Calculated properties

We ran r²SCAN on cubic MoW2Nb [Fm-3m, No. 225] and found that its small-sphere absorption in water over the 400–700 nm range is 11 μm²/μm³ and its small-sphere absorption in water over the 700–1350 nm range is 3.9 μm²/μm³.

We ran r²SCAN on Sc2MgC [P63/mmc] and found that its small-sphere absorption in water over the 400–700 nm range is 27 μm²/μm³ and its small-sphere absorption in water over the 700–1350 nm range is 7.7 μm²/μm³.

When orthorhombic BiGaPd4 [Pmna, No. 53] is calculated with r²SCAN, the small-sphere absorption in water over the 400–700 nm range is 18 μm²/μm³ and the small-sphere absorption in water over the 700–1350 nm range is 4.8 μm²/μm³.

When orthorhombic Pd4Ca2Si3 [Cmce, No. 64] is calculated with r²SCAN, the small-sphere absorption in water over the 400–700 nm range is 26 μm²/μm³ and the small-sphere absorption in water over the 700–1350 nm range is 5.6 μm²/μm³.

When cubic AlEr3C [Pm-3m, No. 221] is calculated with r²SCAN, the small-sphere absorption in water over the 400–700 nm range is 10 μm²/μm³ and the small-sphere absorption in water over the 700–1350 nm range is 4.9 μm²/μm³.

When orthorhombic Cu2AsTeSe2 [Cmc21, No. 36] is calculated with r²SCAN, the small-sphere absorption in water over the 400–700 nm range is 14 μm²/μm³ and the small-sphere absorption in water over the 700–1350 nm range is 6.2 μm²/μm³.

When trigonal Ga2ZnRh2Mg [P-3m1, No. 164] is calculated with r²SCAN, the small-sphere absorption in water over the 400–700 nm range is 23 μm²/μm³ and the small-sphere absorption in water over the 700–1350 nm range is 6.8 μm²/μm³.

We ran r²SCAN on orthorhombic AuTm [Cmcm, No. 63] and found that its small-sphere absorption in water over the 400–700 nm range is 30 μm²/μm³ and its small-sphere absorption in water over the 700–1350 nm range is 4.5 μm²/μm³.